DFT results

Mg3NbAu4 (space group P4/mmm) by PBEsol → DOS near EF (about ±0.2 eV) 0.412 states/eV per atom
TlNiAlF6 (space group P312), under biaxial strain of +1.2% in the (0001) plane by r2SCAN → net magnetization 0.22 μ_B/atom
MgRh6Ni (space group C2/m) by PBEsol → net magnetization 0.09 μ_B/atom
AgAl3 (space group P6_3/mmc) by PBEsol → formation energy from the elements 0.16 eV atom⁻¹